Computed values

* (100) pyrite PdSe2 surface, 6.2 Å thin film: PET-OMat-S (machine-learned potential) surface energy 0.19 J/m²
* (11-20) Hf1 Mo1 N2 surface (P-6m2), 4.4 Å thin film: revPBE (remark: doubtful: it includes the strain energy of another functional's geometry) surface energy 2.20 J/m²
* Ba2CuO3 (Immm), (001) surface, 19.4 Å film: PBEsol+U (remark: doubtful: it includes the strain energy of another functional's geometry) surface energy 0.45 J/m²
* (100) Al4 Ti1 surface (C2/m), 10.8 Å thin film: PBE surface energy 1.35 J/m²
* BiAlO3 (C2/m), (001) surface, 13.5 Å film: PBE surface energy 0.39 J/m²
* (001) Nb1 Si6 W2 surface (C2/m), 9.0 Å thin film: MACE-MPA-0 (machine-learned potential) surface energy 2.48 J/m²
* (11-20) Co1 Ni1 Pd1 surface (P3m1), 6.6 Å thin film: MACE-MPA-0 (machine-learned potential) surface energy 1.80 J/m²
* (110) In1 P1 surface, 16.6 Å thin film: Vashishta (force field) surface energy 0.60 J/m² [lab value: surface energy = 0.86 J/m² ((110) face, fracture surface energy)]
* (100) ferroelectric orthorhombic ZrO2 surface, 7.9 Å thin film: SevenNet-l3i5 (machine-learned potential) surface energy 1.03 J/m² [lab value: ZrO2 (monoclinic, P21/c): mean surface energy = 1.9 J/m² (surface enthalpy, derived from experimental data)]
* ScB12 (Fm-3m), (001) surface, 7.4 Å film: PET-MAD-S 1.6 (machine-learned potential) surface energy 3.83 J/m²
* theta-TaN (P-6m2), (11-20) surface, 4.4 Å film: PET-MAD-S 1.6 (machine-learned potential) surface energy 3.38 J/m²
* rutile SnO2 (P42/mnm), (001) surface, 9.6 Å film: PBE+D3 surface energy 1.96 J/m²
* (001) ordered NiGe0.5Si0.5 surface (P2_1/m), 17.3 Å thin film: LDA (remark: doubtful: it includes the strain energy of another functional's geometry) surface energy 1.74 J/m²
* (001) ordered K0.8Na0.2Cl surface (I4/m), 9.2 Å thin film: MACE-MPA-0 (machine-learned potential) surface energy 0.13 J/m²
* rock-salt LaAs (Fm-3m), (001) surface, 9.3 Å film: PBE surface energy 0.56 J/m²
* (11-20) ordered Hg0.5Zn0.5O surface (P3m1), 5.1 Å thin film: r2SCAN+D4 surface energy 0.62 J/m²